{"formula": "bare Cu(111) against SiOCH (modelled by methylated amorphous SiO2 with 2.8 Si-CH3 and 1.4 OH per nm²)", "case": "initial uptake of RuO4 after the inhibitor trichloro(propyl)silane (100 Pa; a layer with a one-molecule gap in each cell wherever it stays), precursor pressure of 10 Pa", "xc": "transition-state theory on rev-vdW-DF2//r2SCAN+rVV10 (no better than guessing on published processes)", "remark": "this method missed its lab check on sticking probabilities; first steps on ideal surfaces, not a film's selectivity; one patch of a glass that a learned potential made; the slab may have a lower form; this approach missed its lab check on selectivity; uptake on Cu(111) may be too high; uptake on SiOCH may be too low", "log10 of the uptake rate ratio of Cu(111) to SiOCH at 150 °C": 13.8, "log10 of the uptake rate ratio of Cu(111) to SiOCH at 250 °C": 11.9, "log10 of the uptake rate ratio of Cu(111) to SiOCH at 350 °C": 10.6}